According to PET-OMat-S (machine-learned potential), Fe2Co (P-3m1) has a bulk modulus of 172 GPa.
At the GGA-PBEsol level, GaTaO4 (gallium tantalate) (C2/m) shows a lowest optical phonon at the zone centre (negative if imaginary) of 98.98 cm⁻¹, a mean electronic relative permittivity of 4.266 and a long-wavelength refractive index (mean over directions) of 2.065.
At the r²SCAN level, the (100) surface of SrAl2Te4 (I422) (16.4 Å film) shows a theoretical smallest direct gap of 2.126 eV.
At the HISS level, chalcopyrite CuAlS2 (I-42d) shows a theoretical widest gap near the Fermi level of 3.686 eV and a theoretical gap between filled and empty levels of 3.686 eV. Experiment gives it a band gap of 3.5 eV (chalcopyrite, 298 K).
At the r²SCAN level, a substitutional chlorine impurity at the sulfur site in MgZn3S4 (I-42m) (1 in every 16 substituted) shows a lattice constant a of 5.498 Å, a lattice constant c of 10.96 Å, a mean distance from the doped site to its 4 nearest neighbours of 2.580 Å and a change in volume per atom of 2.099 %.
According to HSE06+D3(BJ), a 2D sheet of TaMo4S10 (Cm) (1 layer thick) (remark: doubtful: it includes the strain energy of another functional's geometry) has a formation energy of -0.96 eV/atom.
At the LDA level, a substitutional vanadium impurity at the niobium site in LiNbO2 (lithium niobite) (P63/mmc) (1 in every 8 substituted) (remark: doubtful: it includes the strain energy of another functional's geometry) shows a substitution energy of 0.30 eV.
According to GGA-PBEsol, a neutral silicon vacancy defect (next to 2 Mo, 5 Si and 3 Ta) in TaNb2Mo2Si10 (Fmmm) (45-atom cell, μ_i = μ_i(pure element)) has a formation energy of 3.44 eV.
At the HSE06 level, a substitutional germanium impurity at the antimony site (site 2 of 3) in In2Al3Sb5 (I-4m2) (1 in every 15 substituted) shows a theoretical widest gap near the Fermi level of 1.244 eV and a theoretical gap between filled and empty levels of 0.000 eV.
At the HSE06 level, a (010) slab of Sr2PdAg (P21/m) (d_slab = 4.6 Å) shows a theoretical band gap of 0.00 eV.
According to GGA-PBEsol, the (110) surface of HfTiMoNi (P4mm) (11.2 Å film) has a work function of 4.29 eV.
At the SevenNet-0 (machine-learned potential) level, Ta5W4Ru (P4/mmm) shows a volume of 16.9 Å³/atom.
According to r²SCAN-L, a (11-20) slab of Rh3Cu (P-6m2) (d_slab = 8.0 Å) has a density of states within about 0.2 eV of the Fermi level of 1.435 states/eV per atom.
At the r²SCAN+SOC level, a (001) slab of Sc5Rh6Ga (Immm) (d_slab = 20.0 Å) (remark: doubtful: it includes the strain energy of another functional's geometry) shows a surface energy of 1.88 J/m2.
At the r²SCAN level, a (11-20) slab of CoCu3Al6 (P3m1) (d_slab = 6.1 Å) shows a mean distance to the nearest neighbour of 2.419 Å, a distance between the film's outermost nuclei of 4.357 Å and a shortest distance between two atoms of 2.316 Å.
According to GGA-PBEsol, a (010) slab of NiCu5 (Amm2) (d_slab = 5.0 Å) has a density of states within about 0.2 eV of the Fermi level of 0.513 states/eV per atom.